{"compound": "amorphous Si4O5N2", "system": "reaction Si-N + HF → Si-F + H-N of one molecule with one Si-N bond, at one 1.62 Å bond picked for a low transition state, with the attacked Si bonded to 4 N, and the leaving N to 2 Si at an angle of 142° to the bond, at the transition state", "method": "r2SCAN+rVV10", "remark": "a learned potential made the glass; the attacked bond doesn't fully break", "magnitude of the imaginary frequency with all other glass atoms fixed [1/cm]": 532, "separation between the Si under attack and the departing N [Å]": 1.67, "Si(attacked)–F(molecule) distance [Å]": 2.35, "distance between the attacking molecule's fluorine and the transferring hydrogen [Å]": 1.22, "distance between the leaving-group nitrogen and the transferring hydrogen [Å]": 1.22}